formula & case & functional & remark & result \\
\hline
elementary step CH$_{2}$NH* + * → CH$_{2}$N* + H* on Mo(110) & - & harmonic transition-state theory on RPBE//rev-vdW-DF2 & - & log10 of the forward rate constant in s⁻¹ (200 °C) 4.3; log10 of the forward rate constant in s⁻¹ (300 °C) 5.9; log10 of the forward rate constant in s⁻¹ (400 °C) 7.1; log10 of the backward rate constant in s⁻¹ (300 °C, per site at unit coverages) -0.6; log10 of the reaction probability per collision from the gas (300 °C) 0.0 \\
O$_{2}$* → 2 O* on Cp-precovered Ru(0001) (1.3 Cp/nm²) & in-plane cell area 1.59 nm² & harmonic transition-state theory on RPBE//rev-vdW-DF2 & an adsorbed state may be short-lived; it may split as it lands & log10 of the forward rate constant in s⁻¹ (200 °C) 13.0; log10 of the forward rate constant in s⁻¹ (300 °C) 13.0; log10 of the forward rate constant in s⁻¹ (400 °C) 13.0 \\